Simulation summary

hexagonal Au-In compound AuIn (space group P6_3/mmc, hexagonal) was studied in AM05, where its density of states within about 0.4 eV of the Fermi level equals 0.429 states/eV per atom.

hexagonal Y-Lu compound YLu (space group P-6m2, hexagonal) (3 + 3 superlattice) was studied in GGA-PBEsol, where its volume equals 29.4 Å³/atom.

Within SCAN, orthorhombic Zr2SiGe3 (space group Amm2, orthorhombic) is found to have a density of states within about 0.4 eV of the Fermi level of 0.697 states/eV per atom.

Within LDA+U, a two-dimensional (2D) nanosheet of NpO2F2 (two layers, parallel, O over O) is found to have a largest spin moment on one atom of 1.132 μB.

Within r2SCAN+SOC, A15 IrMo3 is found to have a formation energy of -0.10 eV/atom.

orthorhombic cesium thallium nickel selenide (CsTlNiSe2) (space group Imm2, orthorhombic) was studied in GGA-PBEsol, where its highest zone-centre vibration of the computed cell equals 283.9 cm⁻¹.

orthorhombic scandium indium nitride (ScInN2) (space group Pmn2_1, orthorhombic) (2 + 2 superlattice) was studied in GGA-PBEsol, where its static dielectric constant equals 12.4.

Within OFR2, monoclinic Pt-Cu-Au compound Pt2Cu3Au3 (space group P2/c, monoclinic) (2 + 2 superlattice) (remark: doubtful: it includes the strain energy of another functional's geometry) is found to have a formation energy of -0.05 eV/atom.

tetragonal Cr-In compound Cr4In (space group I4/m, tetragonal) was studied in r2SCAN-L (remark: not the ground state; doubtful), where its volume equals 13.0 Å³/atom.

monoclinic Ge2HfZrO6 (space group Pc, monoclinic) (2 + 2 superlattice) was studied in r²SCAN, where its volume equals 14.1 Å³/atom.

monoclinic Al2SeSBrCl (space group Pm, monoclinic) (1 + 1 superlattice) was studied in r2SCAN+D3(BJ), where its onset of strong absorption (10 per μm) equals 4.953 eV, its reflectance at 589 nm equals 12.80 %, its refractive index at 589 nm equals 2.114, its extinction coefficient at 589 nm equals 0.000, its refractive index at 193 nm equals 2.694 and its extinction coefficient at 193 nm equals 1.615.

monoclinic Sr-Ca-Pd-Ga compound SrCaPd2Ga (space group C2, monoclinic) (1 + 1 superlattice) was studied in r²SCAN, where its density of states within about 0.4 eV of the Fermi level equals 0.451 states/eV per atom.